Simulation summary

Formula & System & Functional & Remark & Ru 3d5/2 XPS peak position on a Fermi-referenced binding-energy scale calibrated with one measured line [eV] & Ruthenium 3d5/2 core-electron binding energy shift (ΔCEBE) from the same level in the substrate [eV] & Ru 3d5/2 CLS in the initial-state approximation, relative to the substrate peak [eV] & Screening component of the substrate-referenced ruthenium 3d5/2 binding-energy shift [eV] \\
\hline
clean Ru(0001) surface & surface Ru atom (bonded to 9 Ru, and to Cl of the adsorbate; level with the adsorbate-free surface's top heavy atom; one of 3 alike) beside intact adsorbed SiCl4, adsorbed at an areal density of 0.99/nm² & r2SCAN ΔSCF on r2SCAN+rVV10 geometries & its lab check passed, but had no case like this; at best metastable, as a reacted form is lower & 279.67 & -0.33 & -0.27 & -0.06 \\